L12 LiAl$_3$ by RPBE → length of lattice vector a 4.0551 angstrom; vs experiment: a = 4.01 Å (δ' (L1_2), precipitate in Al-Li alloys)
magnesium- and titanium-codoped wurtzite AlN, with 8.33% and 8.33% of cation sites occupied, respectively, (0001) film, equibiaxial strain +3%, one SQS realization, cell contents Al$_{40}$Mg$_4$Ti$_4$N$_{48}$ by DFT (PBEsol) (remark: not checked against measurements) → unit-cell dimension a 3.250 angstrom, cell length c 4.845 angstrom
rock salt ZnO with Sc on 4.17% of the cation sites and compensating vacancies on 2.08% of the cation sites, stress-free, one quasi-random Zn45Sc2O48 cell by r2SCAN+rVV10 → unit-cell dimension a 4.260 angstrom
wurtzite Al$_{0.75}$Sc$_{0.25}$N with 4.17% of the anions replaced by P, zero stress, one Al$_{36}$Sc$_{12}$P$_2$N$_{46}$ special quasirandom structure (SQS) by DFT (r2SCAN) (remark: not checked against measurements) → unit-cell dimension a 3.256 angstrom, cell length c 5.044 angstrom
Er-doped layered hexagonal GaN (8.33% of cation sites, layers held flat), zero stress, one Ga$_{44}$Er$_4$N$_{48}$ special quasirandom structure (SQS) by DFT (r2SCAN) (remark: not checked against measurements) → unit-cell dimension a 3.361 angstrom, cell length c 4.747 angstrom
lithium- and vanadium-codoped wurtzite AlN, with 8.33% and 8.33% of cation sites occupied, respectively, zero stress, one Al$_{40}$Li$_4$V$_4$N$_{48}$ special quasirandom structure (SQS) by DFT (PBEsol) (remark: not checked against measurements; only r2SCAN+rVV10 found the lowest electronic state) → unit-cell dimension a 3.144 angstrom, cell length c 4.939 angstrom
TiO$_2$:La (rutile, 2 La_Ti + 1 V_O in 8 f.u.), film orientation: (101), in-plane lattice: clamped to MoO$_2$, space group: P1, configuration: lowest in energy found, axes: ideal rutile cell by DFT-LDA (remark: not checked against measurements; the rutile cell is probably only metastable; the rutile cell is partly reconstructed; for one orientation of the dopants) → length of lattice vector a 4.896 angstrom, cell parameter along the b axis 4.827 angstrom, unit-cell dimension c 3.137 angstrom, unit-cell volume per formula unit (V/Z) 35.90 Å^3, largest departure of a unit-cell angle from 90° 12.1 deg
lithium- and tantalum-codoped wurtzite AlN, with 16.7% and 16.7% of cation sites occupied, respectively, zero stress, one Al$_{32}$Li$_8$Ta$_8$N$_{48}$ special quasirandom structure (SQS) by DFT (r2SCAN) (remark: not checked against measurements) → unit-cell dimension a 3.222 angstrom, cell length c 4.868 angstrom
nonpolar layered hexagonal GaN in which the layers are held flat and scandium substitutes for 33.3% of all cations while occupying only alternate basal layers, σ = 0, Ga$_{32}$Sc$_{16}$N$_{48}$ supercell by DFT (PBEsol) → unit-cell dimension a 3.466 angstrom, cell length c 4.505 angstrom
SrHfO$_3$ perovskite, (111) film at 0% biaxial strain, space group Pnma, pseudocubic axes a ≤ b ≤ c by DFT (PBEsol) (remark: not checked against measurements) → length of lattice vector a 4.063 angstrom, cell parameter along the b axis 4.078 angstrom, unit-cell dimension c 4.078 angstrom, unit-cell volume per formula unit (V/Z) 67.58 Å^3, mean octahedron–anion–octahedron bond angle 156.5 deg, largest departure of a unit-cell angle from 90° 0.2 deg
Mg-doped polar orthorhombic ZrO$_2$ (Pca2₁) with Mg on 3.12% of cation sites and charge-compensating vacancies on 1.56% of O sites, (001) film, equibiaxial strain +3%, one SQS realization, cell contents Zr$_{31}$MgO$_{63}$ by r2SCAN+rVV10 (remark: not checked against measurements) → unit-cell dimension a 5.419 angstrom, unit-cell edge b 5.210 angstrom, cell length c 5.014 angstrom
Ca-doped polar orthorhombic Hf$_{0.5}$Zr$_{0.5}$O$_2$ (Pca2₁) with Ca on 6.25% of cation sites and charge-compensating vacancies on 3.12% of O sites, (001) film, equibiaxial strain +2%, one SQS realization, cell contents Hf$_{15}$Zr$_{15}$Ca$_2$O$_{62}$ by DFT (PBEsol) (remark: not checked against measurements) → unit-cell dimension a 5.354 angstrom, unit-cell edge b 5.140 angstrom, cell length c 5.034 angstrom
anatase-type TiO$_2$ with Ge occupying 3 of the Ti sites in 8 formula units, one SQS realization, zero-stress geometry, s.g. P2, axes in the parent anatase setting with a ≤ b by DFT (PBEsol) (remark: not checked against measurements) → length of lattice vector a 3.741 angstrom, cell parameter along the b axis 3.741 angstrom, unit-cell dimension c 9.488 angstrom, unit-cell volume per formula unit (V/Z) 33.20 Å^3, largest departure of a unit-cell angle from 90° 0.2 deg
Y-doped polar orthorhombic ZrO$_2$ (Pca2₁) with Y on 6.25% of cation sites and charge-compensating vacancies on 1.56% of O sites, (111) film, equibiaxial strain +2%, one SQS realization, cell contents Zr$_{30}$Y$_2$O$_{63}$ by DFT (PBEsol) (remark: not checked against measurements) → unit-cell dimension a 5.303 angstrom, unit-cell edge b 5.108 angstrom, cell length c 5.131 angstrom
Bi-doped polar orthorhombic ZrO$_2$ (Pca2₁) with Bi on 6.25% of cation sites and charge-compensating vacancies on 1.56% of O sites, zero stress, one Zr$_{30}$Bi$_2$O$_{63}$ special quasirandom structure (SQS) by hybrid DFT (HSE06) (remark: not checked against measurements) → unit-cell dimension a 5.303 angstrom, unit-cell edge b 5.075 angstrom, cell length c 5.116 angstrom
(Zn, Si) co-doped layered hexagonal GaN with 12.5% Zn and 12.5% Si on the cation sites, layers held flat, zero stress, one Ga$_{36}$Zn$_6$Si$_6$N$_{48}$ special quasirandom structure (SQS) by DFT (r2SCAN) (remark: not checked against measurements) → unit-cell dimension a 3.287 angstrom, cell length c 4.673 angstrom
B3 (zinc blende) Al$_{0.75}$Sc$_{0.25}$N containing 18.8 at.% substitutional Be (cation-site basis) and 6.25% compensating V_N (N-site basis), zero stress, one Al$_{27}$Sc$_{12}$Be$_9$N$_{45}$ special quasirandom structure (SQS) by r2SCAN+rVV10 (remark: not checked against measurements) → unit-cell dimension a 4.405 angstrom
SrTiO$_3$ perovskite (2 Na_Sr + 1 O vacancy per 4 f.u.), lowest-energy configuration found, zero stress, space group Cm, pseudocubic axes with a ≤ b ≤ c by DFT-LDA (remark: not checked against measurements) → length of lattice vector a 3.709 angstrom, cell parameter along the b axis 3.860 angstrom, unit-cell dimension c 3.967 angstrom, unit-cell volume per formula unit (V/Z) 56.71 Å^3, mean octahedron–anion–octahedron bond angle 156.0 deg, largest departure of a unit-cell angle from 90° 2.9 deg
layered hexagonal (held flat) AlN with Cr on 4.17% of the cation sites, stress-free, one quasi-random Al46Cr2N48 cell by DFT (PBEsol) (remark: not checked against measurements) → unit-cell dimension a 3.309 angstrom, cell length c 4.135 angstrom
Ga-doped polar orthorhombic ZrO$_2$ (Pca2₁) with Ga on 12.5% of cation sites and charge-compensating vacancies on 3.12% of O sites, (111) film, equibiaxial strain +2%, one SQS realization, cell contents Zr$_{28}$Ga$_4$O$_{62}$ by DFT (r2SCAN) (remark: not checked against measurements; the polar phase is strongly distorted) → unit-cell dimension a 5.314 angstrom, unit-cell edge b 5.069 angstrom, cell length c 5.147 angstrom
Cr-doped layered hexagonal AlN (41.7% of cation sites, layers held flat), zero stress, one Al$_{28}$Cr$_{20}$N$_{48}$ special quasirandom structure (SQS) by r2SCAN+rVV10 (remark: not checked against measurements; an electronic state is unsure) → unit-cell dimension a 3.363 angstrom, cell length c 4.126 angstrom
Zn-doped polar orthorhombic ZrO$_2$ (Pca2₁) with Zn on 3.12% of cation sites and charge-compensating vacancies on 1.56% of O sites, (111) film, equibiaxial strain 0%, one SQS realization, cell contents Zr$_{31}$ZnO$_{63}$ by r2SCAN+rVV10 (remark: not checked against measurements) → unit-cell dimension a 5.270 angstrom, unit-cell edge b 5.062 angstrom, cell length c 5.092 angstrom
TaN [P-6m2], WC-type structure, under a constant hydrostatic tension of 2 GPa by DFT (PBEsol) → length of lattice vector a 2.931 angstrom, cell length c 2.877 angstrom
ZrO$_2$ (polar orthorhombic, Pca2_1) co-doped with La on 12.5% and Ge on 6.25% of cation sites, with charge-compensating vacancies on 3.12% of the O sublattice, zero stress, one Zr$_{26}$La$_4$Ge$_2$O$_{62}$ special quasirandom structure (SQS) by DFT (r2SCAN) (remark: not checked against measurements; the polar phase is strongly distorted; a more distorted form of the stress-free polar phase is lower) → unit-cell dimension a 5.349 angstrom, unit-cell edge b 5.154 angstrom, cell length c 5.174 angstrom